Computed values

1. amorphous InGaZnO4 (cooled at 270 K/ps), Ga atom (bonded to 4 O; 3.00 Å from the defect) at an O vacancy (charge +2; the missing O was bonded to 1 Ga and 2 Zn; nearest metals Ga at 2.0 Å, Ga at 3.0 Å, Zn at 3.0 Å, Zn at 3.0 Å and Ga at 3.1 Å): r2SCAN (remark: not checked against measurements; a learned potential made the glass; includes a lasting rearrangement of the glass; without the cell's charged background, about 0.2 eV higher per unit of positive charge; with the core hole its sign may differ) Ga 1s binding energy shift in the initial-state approximation, relative to the Ga mean in the pristine film 0.11 eV, Ga 1s BE shift (initial state only, same atom, defective minus pristine) -0.05 eV
2. gallium zinc oxide (amorphous, 2 Ga per 1 Zn), Ga atom (bonded to 5 O; 2.72 Å from the defect) at interstitial H (charge +1; as a hydroxyl; nearest metals Ga at 2.4 Å, Zn at 2.5 Å, Zn at 2.5 Å, Ga at 2.7 Å and Ga at 2.8 Å): r2SCAN (remark: not checked against measurements; a learned potential made the glass; without the cell's charged background, about 0.2 eV higher per unit of positive charge; with the core hole its sign may differ) Ga 1s binding energy shift in the initial-state approximation, relative to the Ga mean in the pristine film 0.42 eV, Ga 1s BE shift (initial state only, same atom, defective minus pristine) 0.13 eV
3. amorphous mixed oxide of indium, gallium and zinc in the atomic proportions 1:1:2, Ga atom (bonded to 4 O; 3.22 Å from the defect) at an O vacancy (charge 0; the missing O was bonded to 2 Ga and 1 Zn; nearest metals Ga at 1.5 Å, Ga at 1.8 Å, Ga at 3.2 Å, Zn at 3.3 Å and Zn at 3.4 Å): r2SCAN (remark: not checked against measurements; a learned potential made the glass; includes a lasting rearrangement of the glass; with the core hole its sign may differ) Ga 1s binding energy shift in the initial-state approximation, relative to the Ga mean in the pristine film -0.38 eV, Ga 1s BE shift (initial state only, same atom, defective minus pristine) 0.11 eV
4. amorphous In-Ga-Zn oxide (In:Ga:Zn = 2:1:3), Ga atom (bonded to 4 O; 3.16 Å from the defect) at interstitial H (charge -1; as H on metal; nearest metals Zn at 1.6 Å, Zn at 1.9 Å, Zn at 2.8 Å, Zn at 3.0 Å and In at 3.1 Å): r2SCAN (remark: not checked against measurements; a learned potential made the glass; the structure isn't a minimum in HSE06; usually not the lowest form at this charge; without the cell's charged background, about 0.2 eV higher per unit of positive charge; with the core hole its sign may differ) Ga 1s binding energy shift in the initial-state approximation, relative to the Ga mean in the pristine film 0.08 eV, Ga 1s BE shift (initial state only, same atom, defective minus pristine) 0.00 eV
5. indium gallium oxide (amorphous, 1 In per 5 Ga), Ga atom (bonded to 5 O; 3.01 Å from the defect) at an O vacancy holding one H (charge -1; as H on metal; the missing O was bonded to 1 In and 3 Ga; nearest metals Ga at 1.5 Å, Ga at 2.1 Å, Ga at 2.1 Å, In at 2.3 Å and In at 3.5 Å): r2SCAN (remark: not checked against measurements; a learned potential made the glass; metals trap two of the electrons, and in HSE06 such forms are almost never as stable as charge +1; without the cell's charged background, about 0.2 eV higher per unit of positive charge; with the core hole its sign may differ) Ga 1s binding energy shift in the initial-state approximation, relative to the Ga mean in the pristine film -0.42 eV, Ga 1s BE shift (initial state only, same atom, defective minus pristine) 0.00 eV
6. amorphous In-Ga-Zn oxide (In:Ga:Zn = 4:2:3), Ga atom (bonded to 4 O; 3.71 Å from the defect) at interstitial H (charge -1; as H on metal; nearest metals In at 1.9 Å, In at 1.9 Å, Zn at 3.5 Å, Zn at 3.5 Å and In at 3.6 Å): r2SCAN (remark: not checked against measurements; a learned potential made the glass; usually not the lowest form at this charge; includes a lasting rearrangement of the glass; without the cell's charged background, about 0.2 eV higher per unit of positive charge; with the core hole its sign may differ) Ga 1s binding energy shift in the initial-state approximation, relative to the Ga mean in the pristine film -0.10 eV, Ga 1s BE shift (initial state only, same atom, defective minus pristine) 0.01 eV
7. gallium zinc oxide (amorphous, 1 Ga per 5 Zn), Ga atom (bonded to 4 O; 3.86 Å from the defect) at an O vacancy holding two H (charge +2; as one H on metal and a hydroxyl; the missing O was bonded to 4 Zn; nearest metals Zn at 2.1 Å, Zn at 2.2 Å, Zn at 2.3 Å, Zn at 2.8 Å and Zn at 3.7 Å): r2SCAN (remark: not checked against measurements; a learned potential made the glass; without the cell's charged background, about 0.2 eV higher per unit of positive charge; with the core hole its sign may differ) Ga 1s binding energy shift in the initial-state approximation, relative to the Ga mean in the pristine film 0.14 eV, Ga 1s BE shift (initial state only, same atom, defective minus pristine) 0.07 eV
8. amorphous In-Ga-Zn oxide (In:Ga:Zn = 1:3:6), Ga atom (bonded to 4 O; 2.86 Å from the defect) at an O vacancy (charge +2; the missing O was bonded to 1 In, 2 Ga and 1 Zn; nearest metals Zn at 2.3 Å, In at 2.6 Å, Ga at 2.8 Å, Ga at 2.9 Å and Ga at 3.1 Å): r2SCAN (remark: not checked against measurements; a learned potential made the glass; without the cell's charged background, about 0.2 eV higher per unit of positive charge; with the core hole its sign may differ) Ga 1s binding energy shift in the initial-state approximation, relative to the Ga mean in the pristine film -0.01 eV, Ga 1s BE shift (initial state only, same atom, defective minus pristine) -0.13 eV
9. amorphous mixed oxide of indium, gallium and zinc in the atomic proportions 2:1:2, Ga atom (with a share of the trapped electrons; neighbours O at 1.90, 1.93, 1.93 and 2.11 Å; nearest metal Zn at 2.52 Å; 1.67 Å from the defect) at an O vacancy (charge 0; the missing O was bonded to 1 In, 1 Ga and 2 Zn; nearest metals Zn at 1.5 Å, Ga at 1.7 Å, In at 1.9 Å, Zn at 2.6 Å and Zn at 3.6 Å): r2SCAN (remark: not checked against measurements; a learned potential made the glass; with the core hole its sign may differ) Ga 1s binding energy shift in the initial-state approximation, relative to the Ga mean in the pristine film 0.29 eV, Ga 1s BE shift (initial state only, same atom, defective minus pristine) 0.36 eV
10. amorphous mixed oxide of indium, gallium and zinc in the atomic proportions 1:3:2, Ga atom (bonded to 4 O; 3.96 Å from the defect) at an O vacancy holding one H (charge -1; as H on metal; the missing O was bonded to 2 In, 1 Ga and 1 Zn; nearest metals Ga at 1.8 Å, In at 1.9 Å, Zn at 2.6 Å, In at 3.0 Å and Ga at 3.6 Å): r2SCAN (remark: not checked against measurements; a learned potential made the glass; it may ionize in a larger cell; metals trap two of the electrons, and in HSE06 such forms are almost never as stable as charge +1; without the cell's charged background, about 0.2 eV higher per unit of positive charge; with the core hole its sign may differ) Ga 1s binding energy shift in the initial-state approximation, relative to the Ga mean in the pristine film 0.42 eV, Ga 1s BE shift (initial state only, same atom, defective minus pristine) 0.26 eV
11. amorphous mixed oxide of indium, gallium and zinc in the atomic proportions 2:1:1, Ga atom (bonded to 4 O; to 5 O without the defect; 2.36 Å from the defect) at an O vacancy holding one H (charge +1; as H on metal; the missing O was bonded to 2 Ga and 1 Zn; nearest metals Ga at 1.9 Å, Zn at 1.9 Å, Ga at 2.4 Å, Ga at 2.4 Å and Ga at 3.4 Å): r2SCAN (remark: not checked against measurements; a learned potential made the glass; without the cell's charged background, about 0.2 eV higher per unit of positive charge; with the core hole its sign may differ) Ga 1s binding energy shift in the initial-state approximation, relative to the Ga mean in the pristine film 0.53 eV, Ga 1s BE shift (initial state only, same atom, defective minus pristine) 0.30 eV
12. amorphous mixed oxide of indium, gallium and zinc in the atomic proportions 1:2:1, Ga atom (bonded to 4 O; 3.42 Å from the defect) at an O vacancy holding two H (charge +2; as one H on metal and a hydroxyl; the missing O was bonded to 2 In, 1 Ga and 1 Zn; nearest metals Zn at 2.0 Å, Ga at 2.1 Å, In at 2.5 Å, In at 2.9 Å and Ga at 3.2 Å): r2SCAN (remark: not checked against measurements; a learned potential made the glass; without the cell's charged background, about 0.2 eV higher per unit of positive charge; with the core hole its sign may differ) Ga 1s binding energy shift in the initial-state approximation, relative to the Ga mean in the pristine film 0.19 eV, Ga 1s BE shift (initial state only, same atom, defective minus pristine) 0.00 eV
13. amorphous mixed oxide of indium, gallium and zinc in the atomic proportions 2:2:1, Ga atom (bonded to 5 O; 2.50 Å from the defect) at interstitial H (charge +1; as a hydroxyl; nearest metals Ga at 2.3 Å, Ga at 2.5 Å, Ga at 2.6 Å, In at 2.7 Å and In at 3.5 Å): r2SCAN (remark: not checked against measurements; a learned potential made the glass; includes a lasting rearrangement of the glass; without the cell's charged background, about 0.2 eV higher per unit of positive charge; with the core hole its sign may differ) Ga 1s binding energy shift in the initial-state approximation, relative to the Ga mean in the pristine film -0.12 eV, Ga 1s BE shift (initial state only, same atom, defective minus pristine) 0.12 eV
14. Ga2O3 in the amorphous state, Ga atom (bonded to 4 O; 2.60 Å from the defect) at interstitial H (charge -1; as H on metal; nearest metals Ga at 1.6 Å, Ga at 2.2 Å, Ga at 2.5 Å, Ga at 2.6 Å and Ga at 3.2 Å): r2SCAN (remark: not checked against measurements; a learned potential made the glass; usually not the lowest form at this charge; includes a lasting rearrangement of the glass; without the cell's charged background, about 0.2 eV higher per unit of positive charge; with the core hole its sign may differ) Ga 1s binding energy shift in the initial-state approximation, relative to the Ga mean in the pristine film 0.01 eV, Ga 1s BE shift (initial state only, same atom, defective minus pristine) -0.17 eV
15. indium gallium oxide (amorphous, 3 In per 1 Ga), Ga atom (bonded to 4 O; 3.39 Å from the defect) at an O vacancy holding one H (charge +1; as H on metal; the missing O was bonded to 3 In and 1 Ga; nearest metals Ga at 1.7 Å, In at 2.2 Å, In at 2.5 Å, Ga at 3.3 Å and In at 3.4 Å): r2SCAN (remark: not checked against measurements; a learned potential made the glass; without the cell's charged background, about 0.2 eV higher per unit of positive charge; with the core hole its sign may differ) Ga 1s binding energy shift in the initial-state approximation, relative to the Ga mean in the pristine film 0.02 eV, Ga 1s BE shift (initial state only, same atom, defective minus pristine) -0.24 eV
16. amorphous In-Ga-Zn oxide (In:Ga:Zn = 3:1:2), Ga atom (bonded to 4 O; 2.37 Å from the defect) at interstitial H (charge -1; as H on metal; nearest metals Zn at 1.7 Å, In at 1.9 Å, Ga at 2.4 Å, Zn at 3.2 Å and In at 3.3 Å): r2SCAN (remark: not checked against measurements; a learned potential made the glass; usually not the lowest form at this charge; without the cell's charged background, about 0.2 eV higher per unit of positive charge; with the core hole its sign may differ) Ga 1s binding energy shift in the initial-state approximation, relative to the Ga mean in the pristine film 0.18 eV, Ga 1s BE shift (initial state only, same atom, defective minus pristine) 0.19 eV
17. indium gallium oxide (amorphous, 1 In per 1 Ga), Ga atom (bonded to 4 O; 3.34 Å from the defect) at interstitial H (charge -1; as a hydroxyl; nearest metals Ga at 2.6 Å, In at 2.6 Å, In at 2.6 Å, In at 2.7 Å and In at 3.2 Å): r2SCAN (remark: not checked against measurements; a learned potential made the glass; it may ionize in a larger cell; metals trap two of the electrons, and in HSE06 such forms are almost never as stable as charge +1; without the cell's charged background, about 0.2 eV higher per unit of positive charge; with the core hole its sign may differ) Ga 1s binding energy shift in the initial-state approximation, relative to the Ga mean in the pristine film -0.13 eV, Ga 1s BE shift (initial state only, same atom, defective minus pristine) -0.04 eV
18. amorphous mixed oxide of indium, gallium and zinc in the atomic proportions 5:1:6, Ga atom (bonded to 4 O; 3.18 Å from the defect) at interstitial H (charge +1; as a hydroxyl; nearest metals Zn at 2.5 Å, In at 2.6 Å, In at 2.7 Å, In at 3.1 Å and Ga at 3.2 Å): r2SCAN (remark: not checked against measurements; a learned potential made the glass; without the cell's charged background, about 0.2 eV higher per unit of positive charge; with the core hole its sign may differ) Ga 1s binding energy shift in the initial-state approximation, relative to the Ga mean in the pristine film -0.40 eV, Ga 1s BE shift (initial state only, same atom, defective minus pristine) -0.24 eV
19. amorphous mixed oxide of indium, gallium and zinc in the atomic proportions 4:1:1, Ga atom (bonded to 5 O; 3.62 Å from the defect) at interstitial H (charge -1; as a hydroxyl; nearest metals In at 2.6 Å, In at 2.6 Å, Zn at 2.7 Å, In at 2.8 Å and In at 2.8 Å): r2SCAN (remark: not checked against measurements; a learned potential made the glass; metals trap two of the electrons, and in HSE06 such forms are almost never as stable as charge +1; without the cell's charged background, about 0.2 eV higher per unit of positive charge; with the core hole its sign may differ) Ga 1s binding energy shift in the initial-state approximation, relative to the Ga mean in the pristine film -0.18 eV, Ga 1s BE shift (initial state only, same atom, defective minus pristine) -0.09 eV
20. indium gallium oxide (amorphous, 1 In per 2 Ga), Ga atom (bonded to 5 O; to 6 O without the defect; 2.34 Å from the defect) at an O vacancy (charge 0; the missing O was bonded to 1 In and 3 Ga; nearest metals In at 1.8 Å, Ga at 1.9 Å, Ga at 2.3 Å, Ga at 2.3 Å and Ga at 3.2 Å): r2SCAN (remark: not checked against measurements; a learned potential made the glass; with the core hole its sign may differ) Ga 1s binding energy shift in the initial-state approximation, relative to the Ga mean in the pristine film 0.22 eV, Ga 1s BE shift (initial state only, same atom, defective minus pristine) 0.16 eV
21. amorphous mixed oxide of indium, gallium and zinc in the atomic proportions 3:1:1, Ga atom (neighbours O at 1.86, 1.90, 1.97 and 2.03 Å; H at 1.67 Å; nearest metal Zn at 2.94 Å; 1.67 Å from the defect) at an O vacancy holding two H (charge +2; as one H on metal and a hydroxyl; the missing O was bonded to 3 In and 1 Ga; nearest metals Ga at 1.7 Å, In at 2.3 Å, In at 2.6 Å, In at 2.9 Å and In at 3.3 Å): r2SCAN (remark: not checked against measurements; a learned potential made the glass; without the cell's charged background, about 0.2 eV higher per unit of positive charge; with the core hole its sign may differ) Ga 1s binding energy shift in the initial-state approximation, relative to the Ga mean in the pristine film 0.34 eV, Ga 1s BE shift (initial state only, same atom, defective minus pristine) 0.27 eV
22. gallium zinc oxide (amorphous, 1 Ga per 1 Zn), Ga atom (bonded to 5 O; 2.83 Å from the defect) at an O vacancy holding one H (charge -1; as H on metal; the missing O was bonded to 2 Ga and 2 Zn; nearest metals Ga at 1.3 Å, Zn at 1.8 Å, Zn at 2.1 Å, Zn at 3.2 Å and Zn at 3.4 Å): r2SCAN (remark: not checked against measurements; a learned potential made the glass; metals trap two of the electrons, and in HSE06 such forms are almost never as stable as charge +1; without the cell's charged background, about 0.2 eV higher per unit of positive charge; with the core hole its sign may differ) Ga 1s binding energy shift in the initial-state approximation, relative to the Ga mean in the pristine film 0.30 eV, Ga 1s BE shift (initial state only, same atom, defective minus pristine) 0.16 eV